{"formula": "Sc5AuAl4", "sg": "P4/mmm", "xc": "HSE06 hybrid DFT", "remark": "doubtful: it includes the strain energy of another functional's geometry", "formation energy from the elements [eV per atom]": -0.56}
{"formula": "Rb2ZrBr5Cl", "sg": "I4mm", "xc": "GGA-PBEsol", "formation energy from the elements [eV per atom]": -1.82}
{"formula": "Ti8PbSi3N4", "sg": "R-3m", "xc": "GGA-PBEsol", "formation energy from the elements [eV per atom]": -1.18}
{"formula": "Fe3Ni2Pt4", "sg": "Imm2", "xc": "GGA-PBEsol", "formation energy from the elements [eV per atom]": -0.16}
{"formula": "Hf3Zr2S2Se8", "sg": "Cm", "case": "2D slab, 1 monolayer", "xc": "TM", "remark": "doubtful: it includes the strain energy of another functional's geometry", "formation energy from the elements [eV per atom]": -1.40}
{"formula": "In2TeSe", "sg": "P-3m1", "xc": "SevenNet-0+D3(BJ) (machine-learned potential)", "formation energy from the elements [eV per atom]": -0.37}
{"formula": "Fe4As4Te3Se", "sg": "P1", "xc": "mBEEF", "remark": "doubtful: it includes the strain energy of another functional's geometry", "formation energy from the elements [eV per atom]": -0.26}
{"formula": "Sc2RuIr", "sg": "Fm-3m", "xc": "TM", "remark": "doubtful: it includes the strain energy of another functional's geometry", "formation energy from the elements [eV per atom]": -0.75}
{"formula": "Bi2SSeTe", "sg": "C2/m", "xc": "r2SCAN+D3(BJ)", "formation energy from the elements [eV per atom]": -0.40}
{"formula": "BaMg6Au4", "sg": "P-6m2", "xc": "PET-OMAD-S (machine-learned potential)", "formation energy from the elements [eV per atom]": -0.53}
{"formula": "Cd4HgS5", "sg": "Imm2", "xc": "HSE06 hybrid DFT", "formation energy from the elements [eV per atom]": -0.64}
{"formula": "Zn5HgTe6", "sg": "P31m", "xc": "r2SCAN meta-GGA", "formation energy from the elements [eV per atom]": -0.50}